| crystal | space group | case | functional | remark | result |
|---|---|---|---|---|---|
| Pd7Sn3 | C2/m, no. 12 | +2% equibiaxial strain in (001) | DFT (PBEsol) | - | density of states within about 0.2 eV of the Fermi energy 0.434 states/eV per atom; strain energy per atom 8.928 meV atom⁻¹; average in-plane normal stress (+ tensile, − compressive) 3.790 GPa |
| Ba2Cu4Sn3Bi | P-4m2 | - | r²SCAN+SOC | doubtful | density of states within about 0.2 eV of the Fermi energy 0.510 states/eV per atom |
| ReSSe | Cm, no. 8 | - | rev-vdW-DF2 | - | density of states within about 0.2 eV of the Fermi energy 0.441 states/eV per atom; polycrystalline shear modulus in the Voigt-Reuss-Hill approximation 26.68 GPa; E_VRH 67.91 GPa; VRH Poisson's ratio 0.273 |
| W3Ta2NbAl2 | Pm, no. 6 | - | DFT-LDA | - | density of states within about 0.2 eV of the Fermi energy 0.919 states/eV per atom |
| MnP-type MoAs | Pnma | +2.25% shear strain between [001] and [010] | WC | - | density of states within about 0.2 eV of the Fermi energy 0.609 states/eV per atom |
| V4W4Sn | Imm2, no. 44 | - | DFT (PBEsol) | - | density of states within about 0.2 eV of the Fermi energy 0.959 states/eV per atom |
| permingeatite (Cu3SbSe4) | - | -1.5% equibiaxial strain in (110) | DFT-LDA | - | density of states within about 0.2 eV of the Fermi energy 0.303 states/eV per atom |
| PtTe | P6_3/mmc, no. 194 | in the unit cell of MgTe | r²SCAN+SOC | - | density of states within about 0.2 eV of the Fermi energy 0.682 states/eV per atom |
| MgAg5Al4 | P4/mmm, no. 123 | - | DFT (PBEsol) | - | density of states within about 0.2 eV of the Fermi energy 0.250 states/eV per atom; second-order elastic constant C11 86.10 GPa; second-order elastic constant C12 93.22 GPa; second-order elastic constant C13 80.89 GPa; second-order elastic constant C33 169.8 GPa; second-order elastic constant C44 51.73 GPa |
| FeCo2PtN | P4/mmm, no. 123 | -1% equibiaxial strain in (001) | DFT (PBEsol) | - | density of states within about 0.2 eV of the Fermi energy 0.832 states/eV per atom; degree of spin polarisation around E_F -55.42 %; max. atomic spin moment m_s 2.596 Bohr magnetons; orbital moment of the most magnetic element 0.036 Bohr magnetons; strain energy per atom 3.615 meV atom⁻¹; average in-plane normal stress (+ tensile, − compressive) -5.526 GPa |
| Hf3SiC | Cmcm, no. 63 | - | DFT (PBEsol) | - | density of states within about 0.2 eV of the Fermi energy 0.527 states/eV per atom |
| RhNiCu3Al5 | P4mm, no. 99 | -1% equibiaxial strain in (100) | DFT (PBEsol) | - | density of states within about 0.2 eV of the Fermi energy 0.300 states/eV per atom; strain energy per atom 1.155 meV atom⁻¹; average in-plane normal stress (+ tensile, − compressive) -1.487 GPa |